We ran LAK + Landauer transport on the hcp Zr (31-44) twin boundary (remark: the same calculation in r2SCAN missed its lab check; a lower structure may exist; may depend on the cell's size) and found that its area-normalized resistance is 2.89 fΩ m², its average reflection probability R is 58.9 % and its areal Landauer conductance is 0.2039 ×10¹⁵ S/m².

When the gas-phase reaction [AlH2(NH2)]2 → 2 AlH2(NH2) is calculated with a collision-limit estimate on CCSD(T)//PBE0-D3(BJ) (remark: not checked against measurements), the log10 of the upper limit to the high-pressure-limit rate constant (s⁻¹) at 200 °C is -6.7, the log10 of the upper limit to the high-pressure-limit rate constant (s⁻¹) at 300 °C is -2.2 and the log10 of the upper limit to the high-pressure-limit rate constant (s⁻¹) at 400 °C is 1.0.

We ran ωB97M-V//ωB97X-D3(BJ) on gaseous P(NH2) (name: amidophosphorus) (remark: not checked against measurements; a ground state's spin is unsure) and found that its IP_vert is 7.63 eV, its adiabatic ionisation potential (AIP) is 7.36 eV, its EA_vert is 0.55 eV and its adiabatic electron affinity (AEA) is 0.60 eV.

When H_i near the interface of Si$_{0.5}$Ge$_{0.5}$ pseudomorphically grown on Si(001) (1.4 Å into the Si from interface 1, bonded to 2 Si at charge +1, bonded to 1 Si at charge -1) is calculated with HISS (remark: one site in one model; shallow levels aren't counted), the most stable defect charge state with the Fermi energy at the valence-band maximum of Si$_{0.5}$Ge$_{0.5}$ is 1 e and the q(E$_F$ = E$_{CBM}$), Si$_{0.5}$Ge$_{0.5}$ is -1 e.

When gaseous PdF3 (name: palladium trifluoride) is calculated with ωB97M-V//ωB97X-D3(BJ) (remark: a ground state's spin is unsure), the ΔE$_{relax}$ (cation, neutral geometry → cation geometry) is -0.26 eV.

We ran ωB97M-V//ωB97X-D3(BJ) on the gas-phase ion-pair dissociation e⁻ + AuCl(PH$_3$) → Au(PH$_3$)⁺ + Cl⁻ + e⁻ (remark: not checked against measurements) and found that its 0 K thermochemical threshold energy is 7.34 eV.

When C$_2$H$_2$ bound to the silicon-terminated (10-11) face of hexagonal-phase MoSi$_2$ is calculated with detailed balance with unit sticking on r²SCAN+rVV10//rev-vdW-DF2 (remark: the same calculation in rev-vdW-DF2 missed its lab check on binding energies), the base-10 logarithm of the desorption rate constant in s⁻¹ at 200 °C is -13.6, the base-10 logarithm of the desorption rate constant in s⁻¹ at 300 °C is -8.2 and the base-10 logarithm of the desorption rate constant in s⁻¹ at 400 °C is -4.4.

We ran ωB97X-D3(BJ) on TS(CuCl + H$_2$ → CuH$_2$Cl, gas-phase oxidative addition) (triplet path) and found that its unsigned imaginary frequency ν$_i$ is 1332 cm^-1, its Hirshfeld partial charge summed over the first reactant's atoms is 0.16 e and its N$_α$ − N$_β$ on the first reactant fragment is 1.30.

When an O atom (bonded to 2 In and 2 Zn; 2.56 Å from the defect) at an O vacancy (charge +2; the missing O was bonded to 1 In and 3 Zn; nearest metals Zn at 1.9 Å, In at 2.6 Å, Zn at 2.7 Å, Zn at 2.7 Å and Zn at 3.1 Å) in amorphous ternary oxide containing indium and zinc in a mole ratio of 1 to 3 is calculated with HSE06 on r²SCAN geometries (remark: such values missed their lab check; a learned potential made the glass; the sign means little, as η is near 1), the ¹⁷O NMR quadrupolar coupling parameter C_Q is -2.62 MHz.

We ran r²SCAN+rVV10 on a full inhibitor layer of acetylacetone (enol) (bound by Hacac + OH* → C5H7O2* + H2O) on hydroxylated m-ZrO$_2$(-111) with 4.5 bridging OH/nm² (1.33 nm² cell, 3.0 molecules per nm²) and found that its maximum gap diameter in the layer after loss of its most weakly bound molecule is 3.7 angstrom, its θ$_{vdW}$ is 0.89, its maximum pinhole diameter is 1.4 angstrom and its mean h$_{top}$ of the molecules, measured from the surface is 4.0 angstrom.

When a coherent epitaxial Ir layer on clean MgO(100) is calculated with PBEsol (remark: the same calculation in r2SCAN+rVV10 missed its lab check on wetting), the energy cost per atom of growing monolayer 3 from strain-free bulk metal is 0.31 eV.

We ran r²SCAN+rVV10 on epitaxial Co strained to the in-plane lattice of Au(100) (3 monolayers) and found that its Φ is 4.03 eV, its min. distance, first deposited layer to substrate gold atoms is 2.67 angstrom, its mean Bader charge per first-layer atom is 0.25 e, its layer-resolved Hirshfeld spin moment per atom of the top layer, absolute value is 1.98 μ_B and its surface-layer d-band centre with respect to the Fermi level is -1.63 eV.

When SiCl$_2$OCH(CH$_3$)$_2$(ads) on TiSi$_2$(021) (C49 structure, Si termination, a < c < b) is calculated with optB88-vdW//rev-vdW-DF2 (remark: the same calculation in rev-vdW-DF2 missed its lab check), the formation energy with gas-phase CH$_4$, H$_2$O, SiH$_4$, HCl and H$_2$ molecules as reference is -1.71 eV.

When Mo(C$_6$H$_6$)$_2$ on α-cristobalite SiO$_2$(101) with 4.9 single silanols per nm² (coverage 0.61 per nm², intact) is calculated with HSE06-D3//r²SCAN+rVV10 (remark: the same calculation in r2SCAN+rVV10 missed its lab check), the E$_{slab}$+ads − E$_{slab}$ − E$_{ads}$,free is -0.92 eV.

We ran ωB97X-D3(BJ) on gaseous ScOCl (name: chlorooxoscandium) and found that its zero point energy (ZPE) is 0.096 eV.

When the ligand transfer O* + SF4 → O-SF3* + F*, which hands F to a top Ga atom (originally bonded to 3 O) on bare β-Ga2O3(010) (1.37 nm² cell) is calculated with r²SCAN+rVV10 (remark: the surface is metastable, as it has a lower form), the new F–Ga bond length in the product is 1.95 angstrom and the new S–O bond length in the product is 1.77 angstrom.